Computed values

Compound	Space group	Case	Functional	Result
ordered Ba<sub>0.5</sub>Ca<sub>1.5</sub>Rh<sub>3</sub>Cu	R3m	-1.2% uniaxial strain parallel to [0001]	DFT (PBEsol)	N(E) within ~0.4 eV of E<sub>F</sub> 0.926 states/eV per atom; strain energy 1.056 meV/atom; σ<sub>uniaxial</sub> (tensile > 0) -1.699 GPa
Co<sub>6</sub>TiSi<sub>5</sub>	Cmmm	under 6 GPa pressure	DFT (PBEsol)	N(E) within ~0.4 eV of E<sub>F</sub> 0.746 states/eV per atom; largest single-site spin moment (m<sub>max</sub>) 0.000 μ_B
Mo<sub>3</sub>NbSe<sub>6</sub>Te<sub>2</sub>	P3m1	under 4 GPa pressure	r²SCAN+D3(BJ)	N(E) within ~0.4 eV of E<sub>F</sub> 0.275 states/eV per atom
AlMoNb<sub>2</sub>	Pm-3m	-	HSE06 hybrid DFT	N(E) within ~0.4 eV of E<sub>F</sub> 0.579 states/eV per atom
TaHfK<sub>2</sub>O<sub>6</sub>	I4/mmm	-	r2SCAN meta-GGA	N(E) within ~0.4 eV of E<sub>F</sub> 0.470 states/eV per atom
C₁₂H₁₂Br₂Cl₂AuN₂	P1̄, no. 2	under uniaxial strain of -1.2% in the [100] direction	r²SCAN+D3(BJ)	N(E) within ~0.4 eV of E<sub>F</sub> 0.091 states/eV per atom
NiPdAuZn3	I4/mmm	+0.75% biaxial strain in the (110) plane	HSE06 hybrid DFT	N(E) within ~0.4 eV of E<sub>F</sub> 0.234 states/eV per atom; strain energy 1.065 meV/atom; average in-plane stress (σ<sub>xx</sub> + σ<sub>yy</sub>)/2 (tensile > 0) 1.689 GPa
Ba3Sr2CaPd3Ag3	C2	-	r²SCAN+rVV10	N(E) within ~0.4 eV of E<sub>F</sub> 0.481 states/eV per atom